Simulation summary

Q: What does r²SCAN give for tetragonal AlW2Sb3 (P-4m2, tetragonal)?
A: The density of states N(E) averaged over approximately E_F ± 0.2 eV is 0.754 states/eV per atom, the directionally averaged bare plasma frequency is 2.988 eV, the ħω_p,ab is 3.207 eV, the Drude ħω_p (c-axis component) is 2.493 eV, the ρ_0λ averaged over transport directions is 18.48 10⁻¹⁶ Ω m² and the (ρλ)_ab is 15.08 10⁻¹⁶ Ω m².

Q: What does LDA give for hexagonal Ga2PtRhTi2 (P-6m2, hexagonal) (biaxial ε_∥ = +0.8%, (0001) plane)?
A: The calculated band gap E_g is 0.0 eV.

Task: estimate the LDA result for tetragonal KScTe2 (P-421m, tetragonal).
Answer: E_form -1.1 eV atom⁻¹

Q: What does optB88-vdW give for cubic Hg3SbS4 (P-43m, cubic)?
A: The E_form is -0.1 eV atom⁻¹.

Task: estimate the PBEsol result for rhombohedral Ni3Ba (R-3m, rhombohedral) (-1% uniaxial strain parallel to [0001]) (remark: without LO-TO splitting).
Answer: top zone-centre optical mode 272 1/cm

Q: What does r²SCAN give for Zr7TiN4 (Imm2)?
A: The density of states N(E) averaged over approximately E_F ± 0.4 eV is 0.466 states/eV per atom, the highest Gamma-point phonon wavenumber of the calculated cell is 549.7 1/cm and the formation energy referenced to the P42/mnm phases of Zr2N and Ti2N is 26.80 meV atom⁻¹.

Task: estimate the r²SCAN result for cubic Pd7Fe (Fm-3m, cubic) (remark: without LO-TO splitting).
Answer: top zone-centre optical mode 237 1/cm

Task: estimate the PBEsol result for tetragonal ordered Hg0.5Cd0.25Zn0.25O (I-42m, tetragonal) (remark: doubtful: the cell is unstable against strain in DFT).
Answer: elastic constant C11 113.1 GPa, elastic constant C12 102.3 GPa, elastic constant C13 106.4 GPa, elastic constant C33 128.0 GPa and elastic constant C44 -33.45 GPa

Q: What does PBEsol give for monoclinic Au2SiSe3 (Cc, monoclinic)?
A: The hole eff. mass (directional harmonic avg.) is 0.572 m_0, the VRH shear modulus G is 17.02 GPa, the Hill Young's modulus E_H is 42.78 GPa, the Poisson's ratio (Voigt–Reuss–Hill average) is 0.257 and the speed of sound (longitudinal, polycrystalline) is 2.559 km s⁻¹.

Q: What does PET-OMAD-S (machine-learned potential) give for tetragonal VGeBi (I4mm, tetragonal)?
A: The VRH shear modulus G is 42.66 GPa, the Hill Young's modulus E_H is 110.4 GPa, the elastic constant C11 is 165.7 GPa, the elastic constant C12 is 88.57 GPa, the elastic constant C13 is 61.14 GPa and the elastic constant C33 is 97.01 GPa.

Task: estimate the r²SCAN result for tetragonal ZnRu2Zr (P4/mmm, tetragonal).
Answer: density of states N(E) averaged over approximately E_F ± 0.2 eV 1.054 states/eV per atom and average Fermi velocity 3.168 10⁵ m/s

Q: What does PBEsol give for tetragonal Sn2MoNb5 (P-4m2, tetragonal)?
A: The density of states N(E) averaged over approximately E_F ± 0.2 eV is 1.124 states/eV per atom.

Q: What does PET-OMat-S (machine-learned potential) give for tetragonal Al3CuAs2Se2 (P-4m2, tetragonal)?
A: The mean atomic volume is 23 Å3/atom.

Q: What does r²SCAN give for rhombohedral PdBaO3 (R-3, rhombohedral) (remark: doubtful: two programs disagree under PBEsol)?
A: The hole eff. mass (directional harmonic avg.) is 3.136 m_0.

Task: estimate the PBEsol result for cubic AlCoCuTi (F-43m, cubic).
Answer: density of states N(E) averaged over approximately E_F ± 0.2 eV 0.882 states/eV per atom, average Fermi velocity 2.483 10⁵ m/s, VRH shear modulus G 68.95 GPa, Hill Young's modulus E_H 182.6 GPa, elastic constant C11 224.5 GPa and elastic constant C12 147.8 GPa

Q: What does MS2 give for orthorhombic Al4Cu2NiRu (Pmmm, orthorhombic)?
A: The density of states N(E) averaged over approximately E_F ± 0.2 eV is 0.307 states/eV per atom.

Task: estimate the r²SCAN result for tetragonal strontium aluminum niobate (I4/m, tetragonal) (remark: doubtful).
Answer: E_form -3.3 eV atom⁻¹

Task: estimate the r²SCAN result for FeWF6 (Fm-3m) (remark: doubtful: the run may have ended in a false, metastable or unconverged electronic or spin state).
Answer: lowest ω_opt(Γ) (< 0 if imaginary) -856.3 1/cm

Task: estimate the HSE06 result for tetragonal Au2Na3Br (P4/mmm, tetragonal) (remark: doubtful: it includes the strain energy of another functional's geometry).
Answer: E_form -0.6 eV atom⁻¹

Task: estimate the HSE06 result for monoclinic Sn3Pb3Se2Te4 (C2/m, monoclinic) (biaxial ε_∥ = +1.5%, (010) plane).
Answer: calculated band gap E_g 0.5 eV

Task: estimate the optB88-vdW result for Ti3Se4Te2 (P3m1) (on the lattice of Hf3Se4Te2).
Answer: calculated band gap E_g 0.0 eV

Task: estimate the MACE-MPA-0 (machine-learned potential) result for orthorhombic Ga2InZnBa (Imm2, orthorhombic).
Answer: bulk modulus 41 GPa

Task: estimate the r²SCAN result for thortveitite (scandium disilicate) (C2/m, monoclinic).
Answer: mean Si–neighbor distance (4 nearest neighbors) 1.626 Å

Task: estimate the r2SCAN+D3(BJ)-ATM result for hexagonal InCaAsO (P63mc, hexagonal).
Answer: mean atomic volume 21 Å3/atom